[rev-vdW-DF2] atomic N on Ru(10-15): net QTAIM charge on the adsorbate = -0.88 e, ΔWF on adsorption, 1.35 nm² per adsorbate = 0.09 eV, highest harmonic wavenumber of the adsorbate = 527 cm^-1